Calculated properties

crystal & system & theory & remark & result \\
\hline
Si(110) with H termination away from the reaction site & reaction SiH3CH3(g) → SiH3* + CH3* (dissociative adsorption) at two top atoms that face each other across a trough (bare Si and bare Si), lateral cell area of 1.25 nm² & HSE06-D3(BJ)//r2SCAN+rVV10 & r2SCAN+rVV10 missed its lab check on barriers & barrier height referenced to the adsorbed state 0.55 eV; ETS relative to separated reactants 0.20 eV; barrier for the reverse reaction 2.59 eV; overall activation energy, largest rise from any state to a later one 0.55 eV \\
diamond(110):H & reaction NH2(g) + H* → NH3(g) (abstraction by a radical) at a surface C atom, lateral cell area of 1.07 nm² & HSE06-D3(BJ)//r2SCAN+rVV10 & r2SCAN+rVV10 missed its lab check on barriers & barrier height referenced to the adsorbed state 0.18 eV; ETS relative to separated reactants 0.03 eV; reverse activation energy from the adsorbed products 0.84 eV; Ea,overall incl. desorption (largest energy increase from any state to a later one) 0.23 eV \\
(111)-oriented germanium in which every top surface atom carries one H atom & etch step (*Ge)GeH(OH)2 + HF(g) → *GeH + GeHF(OH)2(g) (HF breaking the last Ge-Ge back bond), 1.25 nm² slab model & HSE06-D3(BJ)//r2SCAN+rVV10 & r2SCAN+rVV10 missed its lab check on barriers & E_act (adsorbed reactants → TS) 2.03 eV; TS energy relative to isolated reactants 1.53 eV; reverse activation energy relative to the adsorbed products 1.68 eV \\
densified glassy SiO2 & reaction Si-O + NH3 → Si-NH2 + H-O of one molecule with one Si-O bond, for one 1.63 Å Si–O bond selected for low product energy, attacked Si coordinated by 4 O, leaving O by 2 Si, Si–O–Si angle 138° & r2SCAN on r2SCAN+rVV10 geometries & barely checked against measurements; the glass is a bond-switching model; other bonds change too; probably about 0.2 eV too low, to judge by coupled cluster on molecules; includes the molecule's move from another atom, where it may react more easily & ΔE‡ relative to the molecule's lowest minimum beside the bond 0.81 eV \\
hydroxylated m-HfO2(-111), OH_t = 2.3 nm⁻² and OH_br = 2.3 nm⁻² (t = terminal, br = bridging) & reaction O-ZnEt* + H2O → O-Zn(OH)* + C2H6 (co-reactant's ligand exchange; following O-H* + ZnEt2 → O-ZnEt* + C2H6; the grafted Zn is bonded to one O and one OH of the surface), lateral cell area of 1.31 nm² & RPBE//r2SCAN+rVV10 & r2SCAN+rVV10 missed its lab check on barriers; a higher saddle may lie on the way & barrier height referenced to the adsorbed state 0.88 eV; ETS relative to separated reactants 0.19 eV; reverse activation energy from the adsorbed products 1.12 eV \\
amorphous Si2N2O with 1.7 NH2, 3.4 OH and 3.4 NH per nm² & etch step (*N)(*O)2Si(NH2) + HCl(g) → (*N)(*O)2SiCl + NH3(g) (HCl replacing NH2), at the Si that starts bonded to O at 1.63, O at 1.64, N at 1.71 and N at 1.72 Å, whose 1.71 Å bond breaks, 1.18 nm² cell & rev-vdW-DF2//r2SCAN+rVV10 & r2SCAN+rVV10 missed its lab check on barriers; a higher saddle may lie on the way; a proton is already shared or passed in the adsorbed state; its edge-sharing tetrahedra may be unusually reactive; one patch of a glass that a learned potential made; one site of one small amorphous model; the saddle covers only a later part of the step; the surface is metastable, as it has a lower form & E_act (adsorbed reactants → TS) 0.57 eV \\
bare rutile TiO2(110) & etch step NF3(g) → 2 F (each on 1 Ti) + NF (on 1 O), with the surface's Ti-O parted (NF3 breaking its N-F bond), 1.15 nm² cell & ωB97M-V//r2SCAN+rVV10 & not checked against measurements; sensitive to the slab's thickness & E(TS) − E(adsorbed state) 1.09 eV; transition state energy with respect to the separated reactants 0.60 eV; reverse activation barrier, Ea,rev 4.52 eV; overall energy barrier (largest energy rise from any state to any later state) 1.09 eV \\
amorphous AlF3 & ligand transfer F* + Zn(C2H5)2 → C2H5* + ZnF(C2H5), which hands C2H5 to a top Al atom (originally bonded to 5 F), 1.39 nm² cell & HSE06-D3(BJ)//r2SCAN+rVV10 & r2SCAN+rVV10 missed its lab check on barriers; a lower path may exist; one site of one small amorphous model; the barrier may be largely the molecule's release from another site; the saddle may be that of another motion & E(TS) − E(adsorbed state) 1.04 eV; transition state energy with respect to the separated reactants 0.06 eV; reverse activation energy from the adsorbed products 0.05 eV \\
W(110) at a terrace loading of 0.9 F/nm² & etch step *WO + *F → WOF(g) (the W is an adatom, and takes F from the terrace), A = 1.13 nm² per surface cell & r2SCAN+rVV10 & not checked against measurements; a higher saddle may lie on the way; the saddle may be that of another motion & activation energy 0.30 eV; reverse activation energy from the adsorbed products 1.24 eV \\
GaN(0001), with OH on three in four of the top Ga atoms and H2O on the rest & reaction O-H* + ZnEt2 → O-ZnEt* + C2H6 (first ligand exchange), lateral cell area of 1.05 nm² & rev-vdW-DF2//r2SCAN+rVV10 & r2SCAN+rVV10 missed its lab check on barriers; a higher saddle may lie on the way; other bonds change too; the polar slab has an unscreened field; the saddle covers only a later part of the step & forward barrier from the beginning of the reaction path 0.04 eV; ETS relative to separated reactants -2.09 eV; Ea,overall incl. desorption (largest energy increase from any state to a later one) 0.21 eV \\
(0001) surface of β-Si3N4 covered with NH2 (6.0 nm⁻²) and NH (6.0 nm⁻²) & reaction Al-N-H* + TaCl5 → Al-N-TaCl4* + HCl (next cycle's ligand exchange; following N-H* + AlMe3 → N-AlMe2* + CH4 and then N-AlMe2* + NH3 → N-AlMe(NH2)* + CH4 and then N-AlMe(NH2)* + NH3 → N-Al(NH2)2* + CH4; the grafted Al is bonded to one N and two NH2 of the surface), lateral cell size 1.50 nm² & RPBE//r2SCAN+rVV10 & r2SCAN+rVV10 missed its lab check on barriers; a higher saddle may lie on the way; other bonds change too & largest minimum-to-saddle energy rise 1.31 eV; overall ΔE‡ including the desorption step (greatest rise from any state to any that follows it) 1.31 eV \\
Ge(001)-(2×1):H surface, apart from the reacting sites & reaction F* + H* → HF(g) (recombinative desorption) at neighbouring atoms of two dimers in one row (Ge-F and Sn-H), lateral cell area of 2.56 nm² & HSE06-D3(BJ)//r2SCAN+rVV10 & r2SCAN+rVV10 missed its lab check on barriers & activation energy 1.68 eV; reverse activation energy from the adsorbed products 0.51 eV; Ea,overall incl. desorption (largest energy increase from any state to a later one) 1.68 eV \\
clean Sc2O3(111) surface of the bixbyite phase & ligand transfer O* + Hacac → O-H* + acac*, which hands acac to a top Sc atom (originally bonded to 5 O), A = 1.67 nm² per surface cell & HSE06-D3(BJ)//r2SCAN+rVV10 & not checked against measurements; a lower path may exist & E(TS) − E(adsorbed state) 0.15 eV; transition state energy with respect to the separated reactants -1.47 eV; reverse activation barrier, Ea,rev 0.88 eV; overall energy barrier (largest energy rise from any state to any later state) 0.15 eV \\
Si0.5Ge0.5(100)-2×1 with one H saturating the dangling bond of each dimer atom & etch step (*Ge)GeH3 + *Ge-H → *Ge + *Ge + GeH4(g) (GeH4 leaving, with a neighbour's H; once the site has reacted with 2 H2), 1.22 nm² slab model & r2SCAN+rVV10 & this method missed its lab check on barriers; one random arrangement of the alloy & activation energy 1.66 eV \\
AlN (10-10) facet with one Al–NH2 bond per top Al and one N–H bond per top N & reaction N-AlCl2* + NH2 → N-AlCl(NH2)* + Cl (ligand's substitution by a radical; following N-H* + AlCl3 → N-AlCl2* + HCl; the grafted Al is bonded to one N and two NH2 of the surface), lateral cell size 0.93 nm² & r2SCAN+rVV10 & not checked against measurements; a barrierless path may exist & E_act (adsorbed reactants → TS) 0.49 eV; TS energy relative to isolated reactants 0.23 eV; reverse activation energy relative to the adsorbed products 0.86 eV; overall ΔE‡ including the desorption step (greatest rise from any state to any that follows it) 1.46 eV \\
pristine GaAs(110) & etch step (*As)2(*AsH)GaCl → the surface without it + GaCl(g) (GaCl leaving; once the site has reacted with 1 HCl), 1.35 nm² slab model & rev-vdW-DF2//r2SCAN+rVV10 & not checked against measurements; a spin crossing wasn't calculated; a structure isn't fully relaxed; it's only for a move to another site; the saddle may be that of another motion & activation energy 2.27 eV; reverse activation energy relative to the adsorbed products 1.01 eV \\